Q: What does PBEsol on r2SCAN geometries give for an extra Au atom in amorphous Zr41Si11N48 (relaxed from the largest voids, mean over sites) (remark: not checked against measurements; a learned potential made the glass)?
A: The E$_{sol}$ vs. bulk Au is 0.31 eV.

Task: estimate the RPBE on r2SCAN geometries result for interstitial Pd in NbN (P-6m2) (remark: not checked against measurements).
Answer: E$_{sol}$(Pd) vs. bulk Pd 10.69 eV